Computed values

PdPtRhTa (I-4m2) / DFT-PBEsol / elastic stiffness coefficient c<sub>13</sub> 221.0 GPa / elastic stiffness coefficient c<sub>33</sub> 399.9 GPa / elastic stiffness coefficient c<sub>44</sub> 154.2 GPa / Drude plasma energy ħω_p averaged over directions 4.677 eV / bare in-plane plasma frequency ω<sub>p</sub>,ab 4.419 eV / c-axis Drude plasma frequency 5.155 eV
GaCd<sub>2</sub>NaSe<sub>4</sub> (I-4) / DFT-PBEsol / elastic stiffness coefficient c<sub>13</sub> 38.25 GPa / elastic stiffness coefficient c<sub>33</sub> 59.61 GPa / elastic stiffness coefficient c<sub>44</sub> 13.48 GPa / Voigt-Reuss-Hill Poisson ratio ν<sub>VRH</sub> 0.375 / polycrystalline longitudinal elastic wave velocity v<sub>l</sub> 3.527 km/s / transverse elastic wave velocity in the polycrystal 1.577 km/s
Zn<sub>3</sub>CdMg<sub>2</sub>O<sub>6</sub> (P3m1) / DFT-PBEsol / elastic stiffness coefficient c<sub>13</sub> 107.7 GPa / elastic stiffness coefficient c<sub>33</sub> 298.8 GPa / elastic stiffness coefficient c<sub>44</sub> 63.03 GPa / Voigt-Reuss-Hill Poisson ratio ν<sub>VRH</sub> 0.312 / polycrystalline longitudinal elastic wave velocity v<sub>l</sub> 6.526 km/s / transverse elastic wave velocity in the polycrystal 3.412 km/s
ZrSc<sub>2</sub>ZnN<sub>4</sub> (I-4) / DFT-PBEsol / elastic stiffness coefficient c<sub>13</sub> 129.6 GPa / elastic stiffness coefficient c<sub>33</sub> 174.1 GPa / elastic stiffness coefficient c<sub>44</sub> 66.13 GPa / Voigt-Reuss-Hill Poisson ratio ν<sub>VRH</sub> 0.364 / polycrystalline longitudinal elastic wave velocity v<sub>l</sub> 6.730 km/s / transverse elastic wave velocity in the polycrystal 3.115 km/s